{"formula": "CaAgGe2", "sg": "Pnma", "case": "Y_Ca, 1 in every 8 substituted", "xc": "HISS", "density of states within about 0.4 eV of the Fermi level [states/eV per atom]": 0.196}
{"formula": "NaCl-type plutonium arsenide", "xc": "BEEF-vdW", "volume [Å³/atom]": 26}
{"formula": "Sr4Ca3Au2", "sg": "C2/m", "xc": "PET-MAD-S 1.6 (machine-learned potential)", "bulk modulus [GPa]": 20}
{"formula": "Mg2ZrFeRh4", "sg": "P4/mmm", "xc": "r²SCAN", "density of states within about 0.4 eV of the Fermi level [states/eV per atom]": 0.259, "spin polarisation near the Fermi level [%]": 3.21, "largest spin moment on one atom [μB]": 3.427}
{"formula": "In5N2As2Sb", "sg": "Cm", "case": "neutral Vac_As (site 2 of 2), 30-atom supercell, referenced to the pure elements", "xc": "GGA-PBEsol", "formation energy [eV]": 0.8}
{"formula": "LiB6C", "sg": "Amm2", "case": "Mg_Li, 1 in every 8 substituted", "xc": "MGGAC", "remark": "doubtful", "net spin moment of the cell [μB]": 0.247, "largest spin moment on one atom [μB]": 0.037}
{"formula": "PtNi4Cu4", "sg": "I4/mmm", "xc": "GGA-PBEsol", "volume [Å³/atom]": 11}
{"formula": "Fr2Ag2HfSe4", "sg": "C2", "case": "Pt_Ag (site 1 of 2), 1 in every 8 substituted", "xc": "DD-RSH-CAM", "remark": "doubtful", "calculated widest gap near the Fermi level [eV]": 2.082}
{"formula": "Si2GeO6", "sg": "Cm", "xc": "SevenNet-0 (machine-learned potential)", "volume [Å³/atom]": 9}
{"formula": "TaNi4P2", "sg": "P42/mnm", "case": "(001) slab, 7.0 Å thick layer", "xc": "GAM", "work function [eV]": 4.6}
{"formula": "Zr4NiS8", "sg": "C2/m", "case": "(100) surface, 12.5 Å film", "xc": "GGA-PBEsol", "density of states within about 0.2 eV of the Fermi level [states/eV per atom]": 0.328, "spin polarisation near the Fermi level [%]": -28.51, "largest spin moment on one atom [μB]": 0.597}
{"formula": "La2Au4GaSi3", "sg": "P-4m2", "case": "Pb_Si (4-fold site), 1 in every 12 substituted", "xc": "MS-PBEl", "remark": "doubtful: it includes the strain energy of another functional's geometry", "substitution energy [eV]": 0.6}
{"formula": "CaFe2Al3", "sg": "Cmcm", "xc": "r²SCAN", "lattice constant a [Å]": 9.958, "lattice constant b [Å]": 8.332, "lattice constant c [Å]": 5.060}
{"formula": "AuSn", "sg": "Pnma", "case": "(010) surface, 10.7 Å film", "xc": "GGA-PBEsol", "work function [eV]": 4.4}
{"formula": "alpha-iron disilicide", "case": "(101) slab, 11.9 Å thick layer", "xc": "SG4", "density of states within about 0.2 eV of the Fermi level [states/eV per atom]": 0.369}
{"formula": "Cu3In", "sg": "I4/mmm", "xc": "HSE", "density of states within about 0.4 eV of the Fermi level [states/eV per atom]": 0.227}
{"formula": "Mn2AlO6", "case": "(10-10) film, about 8 Å thick (on the ordered crystal's own axes), with Cr for the outermost Mn", "xc": "r²SCAN", "remark": "doubtful", "ionization potential [eV]": 7.8}
{"formula": "BaSrCa2Zr2Ti2O12", "sg": "R3m", "xc": "SevenNet-l3i5 (machine-learned potential)", "remark": "doubtful: the cell and its end members may not have kept one structure", "energy of mixing from BaSr3Zr2Ti2O12 and BaCa3Zr2Ti2O12 in the R3m structure [meV/atom]": 1.655}
{"formula": "K2NaLi3Ni2O4", "sg": "C222", "xc": "PET-OMat-S (machine-learned potential)", "volume [Å³/atom]": 14}
{"formula": "V5O12", "sg": "P1", "case": "Ti substituting for V (site 5 of 5), 20% Ti", "xc": "HSEsol", "calculated widest gap near the Fermi level [eV]": 3.274, "calculated gap between filled and empty levels [eV]": 3.274, "net spin moment of the cell [μB]": 0.000, "largest spin moment on one atom [μB]": 0.000}
{"formula": "Nb5Al", "sg": "C2/m", "case": "Sn substituting for Al, 1 in 4", "xc": "r2SCAN+D3(BJ)+SOC", "density of states within about 0.4 eV of the Fermi level [states/eV per atom]": 0.846}
{"formula": "Hg5S2Se2Te", "sg": "I-4m2", "case": "(100) slab, 6.5 Å thick layer", "xc": "r²SCAN", "mean distance to the nearest neighbour [Å]": 2.602, "distance between the film's outermost nuclei [Å]": 5.055, "shortest distance between two atoms [Å]": 2.513}
{"formula": "Ca3CuN2O", "sg": "P4/mmm", "case": "(110) slab, 12.3 Å thick layer", "xc": "r2SCAN+rVV10", "surface energy [J/m2]": 0.9}
{"formula": "SrHg3", "sg": "P63/mmc", "case": "Ba_Sr, 1 in every 6 substituted", "xc": "DFT-LDA", "substitution energy [eV]": 0.2}